First-principles data

| compound | space group | method | E$_{form}$ [eV atom⁻¹] | observed |
|---|---|---|---|---|
| orthorhombic CoKRbO$_{3}$ | Ama2 | r2SCAN+U | -1.38 | - |
| CaMgSiO4 | P-1 | DFT (r2SCAN) | -3.16 | CaMgSiO4 (monticellite, Pnma): formation enthalpy -2251 kJ/mol (298 K) |